{"compound": "Er5Pt4", "space_group": "Pnma", "method": "DFT-r2SCAN", "DOS at the Fermi level (SOC included) [per eV per atom]": 0.65}
{"compound": "Ir2Pt", "space_group": "I4/mmm", "method": "DFT-r2SCAN", "DOS at the Fermi level (SOC included) [per eV per atom]": 1.14, "cohesive energy per atom with spin-orbit coupling (SOC) [eV atom⁻¹]": 5.92}
{"compound": "Y12Zn6Sn", "space_group": "Im-3", "method": "DFT-r2SCAN", "DOS at the Fermi level (SOC included) [per eV per atom]": 0.58}
{"compound": "BaPd2InSn", "space_group": "P4/nmm", "method": "DFT-r2SCAN", "DOS at the Fermi level (SOC included) [per eV per atom]": 0.45}
{"compound": "NbMn4Pt15", "space_group": "P4/mmm", "method": "DFT-r2SCAN", "DOS at the Fermi level (SOC included) [per eV per atom]": 0.67, "cohesive energy per atom with spin-orbit coupling (SOC) [eV atom⁻¹]": 5.37}
{"compound": "IrPdZnSn", "space_group": "I-4m2", "method": "DFT-r2SCAN", "DOS at the Fermi level (SOC included) [per eV per atom]": 0.31}
{"compound": "WPt14Cu", "space_group": "P4/mmm", "method": "DFT-r2SCAN", "DOS at the Fermi level (SOC included) [per eV per atom]": 1.01, "cohesive energy per atom with spin-orbit coupling (SOC) [eV atom⁻¹]": 5.34}
{"compound": "PaRu2Au", "space_group": "P4/mmm", "method": "DFT-r2SCAN", "DOS at the Fermi level (SOC included) [per eV per atom]": 0.74}
{"compound": "HfTaMo", "space_group": "Imma", "method": "DFT-r2SCAN", "DOS at the Fermi level (SOC included) [per eV per atom]": 0.98}
{"compound": "La2Ir4SnGe3", "space_group": "P-4m2", "method": "DFT-r2SCAN", "DOS at the Fermi level (SOC included) [per eV per atom]": 0.45}
{"compound": "Sc3Ir3Ge2B", "space_group": "P-62m", "method": "DFT-r2SCAN", "DOS at the Fermi level (SOC included) [per eV per atom]": 0.32}
{"compound": "UHfSe4", "space_group": "C2/m", "method": "r²SCAN+rVV10", "DOS at the Fermi level (SOC included) [per eV per atom]": 0.37}